Calculated properties

compound & symmetry & functional & remark & ΔE relative to P21/m [meV atom⁻¹] \\
\hline
KHCl2 & R-3m & r2SCAN+rVV10 & - & 14.23 \\
VHg & Pm-3m & AM05 & not the ground state; doubtful & 201.2 \\